ScSbO3 in R-3 by HSE06 => calculated least direct gap 4.92 eV
HgVO3 in P1 by r2SCAN+rVV10 => density 7.08 g/cm³, cohesive energy 4.71 eV/atom
KCo2Al9 in P6/mmm by r2SCAN => density 3.16 g/cm³, energy above competing phases -32 meV/atom, cohesive energy 3.84 eV/atom, states at Fermi level 0.26 per eV per atom
NdAsO4 in P21/c by PBE0 (remark: 4f levels left out) => calculated band gap 7.05 eV
Pt3Sn5 in I4/m by r2SCAN => volume 21.9 Å³/atom
CuGaHfS3 in Cmcm by r2SCAN+rVV10 => formation energy -1.02 eV/atom
Mg6SbPN2 in Fm-3m, start: r²SCAN by GW (G0W0@r2SCAN) => calculated band gap 2.30 eV
Ca7PbO8 in Fm-3m by HSE06 => calculated band gap 3.88 eV
Si2B2O7 in P21/c by r2SCAN => magnetic moment 0.00 μB/atom
Mg15Be3Al2 in P-6m2 by r2SCAN => magnetic moment 0.00 μB/atom
ordered In0.9375Ga0.0625N in I-43m by HSE06 => calculated band gap 0.60 eV
CaHgMo2O8 in I-4 by r2SCAN => volume 13.0 Å³/atom